Calculated properties

formula, system, functional, remark, total ionization cross section at an incident electron energy of 50 eV [Å²], total ionization cross section at an incident electron energy of 70 eV [Å²], total ionization cross section at an incident electron energy of 100 eV [Å²], total ionization cross section at an incident electron energy of 200 eV [Å²], total ionization cross section at an incident electron energy of 500 eV [Å²], total ionization cross section at an incident electron energy of 1000 eV [Å²]
gaseous Ru(acac)2(CO)2, name: bis(acetylacetonato)dicarbonylruthenium, binary-encounter-Bethe (BEB) theory on G0W0 levels//ωB97X-D3(BJ), not checked against measurements, 41.0, 44.3, 44.0, 36.0, 21.7, 13.3
gaseous Cr(CO)4(PMe3), name: tetracarbonyl(trimethylphosphine)chromium, binary-encounter-Bethe (BEB) theory on Hartree-Fock orbitals with an ωB97M-V threshold, not checked against measurements; its ionization threshold is unsure, 22.8, 25.1, 25.4, 21.3, 13.1, 8.08
gaseous RhCp(CO)(CNMe), name: carbonyl(cyclopentadienyl)(methyl isocyanide)rhodium, binary-encounter-Bethe (BEB) theory on G0W0 levels//ωB97X-D3(BJ), not checked against measurements, 28.3, 29.8, 29.1, 23.4, 13.9, 8.44